Simulation summary

* AgCuCl₆ (P312): LDA D(E) averaged from about 0.2 eV below to about 0.2 eV above EF 1.089 states/eV per atom
* Nb₂Cu₃ (P4/nmm): PET-OMat-S (machine-learned potential) (remark: without LO-TO splitting) highest phonon wavenumber at q = 0 (without LO–TO splitting) 229 1/cm
* SnCd₃S₄ (Pm): TM volume 25.1 Å3/atom
* Pd₁₂AuPb₃ (P4/mmm): PET-OMat-S (machine-learned potential) lowest zone-center optical phonon frequency (negative if imaginary) 38.36 1/cm
* Na2MnTeO6 (R3), spins ferromagnetic: GGA-PBEsol volume 12.1 Å3/atom
* Sc₄RuCo (I422), under 2 GPa pressure: MS-B86bl D(E) averaged from about 0.2 eV below to about 0.2 eV above EF 0.956 states/eV per atom
* Sr₄CaZn (P4/mmm), (001) biaxial strain, ε = -3.6%: AM05 volume 37.6 Å3/atom
* TaCu (R3̄m): AM05 (remark: doubtful: it includes the strain energy of another functional's geometry) energy relative to the CsCl-type phase 82.97 meV per atom
* Pb₂MgSn₃S₆ (C2/m): GGA-PBEsol volume 23.7 Å3/atom
* Ca₃PClBr₂ (P4/mmm): HSE formation energy -2.01 eV atom⁻¹
* MgRu2CoC (P4/mmm): SevenNet-l3i5 (machine-learned potential) lowest zone-center optical phonon frequency (negative if imaginary) -101.9 1/cm
* FeNi₆Ge (P4/mmm), -0.8% strain applied along the [001] axis: GGA-PBEsol E(ε) − E(0) 0.393 meV per atom, uniaxial stress (+ tensile, − compressive) -1.292 GPa
* PdAl₂ (Fm3̄m), under 4 GPa pressure: MEAM (force field) volume 15.1 Å3/atom
* ZrNbCAs (P3̄m1), (101̄0) biaxial strain, ε = +1.2%: r²SCAN unit-cell parameter c 24.70 Å, theoretical density 7.234 g/cm³, average nearest-neighbor distance 2.395 Å, minimum first-shell distance around Nb 2.246 Å, distance from Nb to its farthest first-shell neighbor 2.293 Å, perpendicular strain ε⊥ along the (101̄0) normal -0.969 %
* SiH₈ (I4̄m2): HSE06+D3 (remark: without LO-TO splitting) highest phonon wavenumber at q = 0 (without LO–TO splitting) 4339 1/cm
* η-AuSn4 (Ccce): r2SCAN+D3(BJ) computed band gap 0.00 eV
* Ba₂SrRuS₆ (I4/m), under 4.5 GPa pressure: BEEF-vdW largest atomic spin magnetic moment 0.000 Bohr magnetons
* Lu₂Cr₂C₃ (C2/m), (100) biaxial strain, ε = -1.6%: GGA-PBEsol E(ε) − E(0) 4.877 meV per atom, average in-plane stress (σxx + σyy)/2 (tensile > 0) -4.048 GPa
* NaNbWO6 (P-421m), -1% biaxial strain in the (001) plane: evGW0@r2SCAN computed Eg^dir 4.202 eV
* Pt3Al (Pm-3m), +1% biaxial strain in the (111) plane: optB88-vdW volume 15.3 Å3/atom
* Zn8AlGa (C2/m), -0.5% biaxial strain in the (001) plane: HSE (remark: doubtful: it relaxed to a cell whose proportions differ from the given one's by over 8%) computed band gap 0.00 eV
* Ag7Ni3 (C2/m): EAM (force field) (remark: without LO-TO splitting) highest phonon wavenumber at q = 0 (without LO–TO splitting) 243 1/cm
* Cs2PdH6 (Fm-3m): r²SCAN second-order elastic constant C44 5.47 GPa, Poisson's ratio from the Hill-averaged bulk and shear moduli 0.321, polycrystalline longitudinal sound velocity 2.431 km/s, aggregate shear-wave velocity VS 1.248 km/s, θD from elastic constants 152.7 K
* YLuTi₂O₆ (P3̄m1): HSE (remark: doubtful: a missing or small moment may come from starting with too little spin, or none) computed band gap 0.00 eV
* ordered PbGe₀.₇₅Sn₀.₂₅ (Cmm2), under biaxial strain of +3% in the (100) plane, other dimensions fixed: r²SCAN (remark: doubtful) E(ε) − E(0) 14.56 meV per atom
* Hf3TiRh4As4 (Pm): GGA-PBEsol computed band gap 0.00 eV
* N (P6₃/mmc), under 1.5 GPa pressure: LDA volume 15.2 Å3/atom
* Rn (P6₃/mmc): LDA volume 54.8 Å3/atom
* Hf₆Co₄Cu₅Au (Amm2), under 4 GPa pressure: HSE computed band gap 0.00 eV
* LiCu₂F₄ (Fd3̄m): r²SCAN theoretical density 4.420 g/cm³, average nearest-neighbor distance 1.966 Å, unit cell dimension a 8.578 Å, mean bond length between the Cu site and its 6 nearest neighbours 2.117 Å
* Cr₂CdC (Cm), all spins aligned parallel: r²SCAN (remark: doubtful) net magnetization 0.85 μB/atom
* LaAu2Sn (R-3m): r²SCAN D(E) averaged from about 0.4 eV below to about 0.4 eV above EF 0.378 states/eV per atom